HSE06 ΔSCF on r²SCAN+rVV10 geometries gives an Al atom (in C4H10Al; bonded to 2 C, and to 2 O of the surface) of reacted AlEt3 (split into C4H10Al (on Hf and O) and C2H5 (on Hf)) on clean monoclinic HfO2(001) slab (surface coverage 0.95 nm⁻²) (remark: its lab check passed, but had no case like this; the surface is metastable, as it has a lower form; its calibration, in a metal, may not carry over; other products may be lower) a core-level Al 2p3/2 binding energy (from the vacuum level of the adsorbate-free surface, calibrated to one measured line) of 78.48 eV.
HSE06 ΔSCF on r²SCAN+rVV10 geometries predicts that an Al atom (bonded to 3 Cl, and to 2 N of the surface) of intact adsorbed AlCl3 on AlN(10-10) with coadsorbed NH2 and H, one on each first-layer Al and N atom, respectively (surface coverage 1.08 nm⁻²) (remark: its lab check passed, but had no case like this; its calibration, in a metal, may not carry over) has a core-level Al 2p3/2 binding energy (from the vacuum level of the adsorbate-free surface, calibrated to one measured line) of 78.38 eV.
PBEsol ΔSCF on r²SCAN+rVV10 geometries predicts that an Al atom (in C2H6Al; bonded to 2 C, and to 3 Cu of the surface) of the adsorbed product of the step AlMe3 → AlMe2* + Me* on clean Cu(111) (surface coverage 1.14 nm⁻²) (remark: its lab check passed, but had no case like this; its calibration, in a metal, may not carry over; the product may have lower forms) has a core-level Al 2p3/2 binding energy (from the Fermi level, calibrated to one measured line) of 72.41 eV.
RPBE ΔSCF on r²SCAN+rVV10 geometries gives a surface Al atom (bonded to 9 Al, and to Cl and Ta of the adsorbate; 0.2 Å above the adsorbate-free surface's top heavy atom) beside intact adsorbed TaCl5 on clean Al(111) (surface coverage 0.91 nm⁻²) (remark: its lab check passed, but had no case like this) a core-level Al 2p3/2 binding energy (from the Fermi level, calibrated to one measured line) of 72.75 eV and a core-level Al 2p3/2 binding-energy shift (relative to the substrate's own line) of 0.11 eV.